DFT results

Task: estimate the ωB97M-V/SMD//B3LYP-D4 result for the aqueous cleavage of the Si-Ge bond of Si(GeH3)(OH)2-GeH3 (a cluster model of SiGe) by HF (6 further explicit waters, etchant at 1 mol/L, associative path) (remark: this method missed its lab check).
Answer: electronic energy of the reactant complex relative to the separated reactants -54.1 kJ/mol, electronic energy of the first transition state relative to the separated reactants (Si-F forms) -19.9 kJ/mol, electronic energy of the first intermediate relative to the separated reactants (adduct) -40.5 kJ/mol, electronic energy of the second transition state relative to the separated reactants (Si-Ge breaks) -26.2 kJ/mol, electronic energy of the second intermediate relative to the separated reactants (with the bond broken and a new group on the center) -36.0 kJ/mol and electronic energy of the third transition state relative to the separated reactants (H transfer) -17.8 kJ/mol

Q: What does ωB97M-V/SMD//B3LYP-D4 give for the aqueous cleavage of the Si-Si bond of SiH2F-SiH3 (a cluster model of silicon) by NH2O⁻ (3 further explicit waters, etchant at 1 mol/L, associative path) (remark: this method missed its lab check)?
A: The electronic energy of the reactant complex relative to the separated reactants is -27.0 kJ/mol, the electronic energy of the first intermediate relative to the separated reactants (adduct) is -92.7 kJ/mol, the electronic energy of the second transition state relative to the separated reactants (Si-O forms) is -60.7 kJ/mol, the electronic energy of the second intermediate relative to the separated reactants (adduct) is -69.4 kJ/mol, the electronic energy of the third transition state relative to the separated reactants (Si-Si breaks) is -60.0 kJ/mol and the electronic energy of the third intermediate relative to the separated reactants (with the bond broken and a new group on the center) is -98.1 kJ/mol.

Task: estimate the ωB97M-V/SMD//B3LYP-D4 result for the aqueous cleavage of the Si-O bond of Si(CH3)2-O in the ring Si(CH3)2O(SiH2O)3 (a cluster model of a low-k organosilicate) by water (helped by H3PO4) (3 further explicit waters, etchant at 1 mol/L, direct path with no adduct) (remark: this method missed its lab check).
Answer: electronic energy of the reactant complex relative to the separated reactants -37.9 kJ/mol, electronic energy of the transition state relative to the separated reactants (Si-O forms, Si-O breaks and 2 H transfers) 45.9 kJ/mol and electronic energy of the product complex relative to the separated reactants -32.0 kJ/mol

Q: What does ωB97M-V/SMD//B3LYP-D4 give for the aqueous cleavage of the Si-O bond of Si(OH)3-OGe(OH)3 (a cluster model of SiGe's oxide) by two HF (3 further explicit waters, etchant at 1 mol/L, its parts already together, associative path) (remark: this method missed its lab check)?
A: The electronic energy of the reactant complex relative to the separated reactants is -57.7 kJ/mol, the electronic energy of the first transition state relative to the separated reactants (Si-F forms) is -31.1 kJ/mol, the electronic energy of the intermediate relative to the separated reactants (adduct) is -51.7 kJ/mol, the electronic energy of the second transition state relative to the separated reactants (Si-O breaks and H transfer) is -38.2 kJ/mol and the electronic energy of the product complex relative to the separated reactants is -73.4 kJ/mol.